r2SCAN run on Si16BC14N in P1 finished: bulk modulus = 221 GPa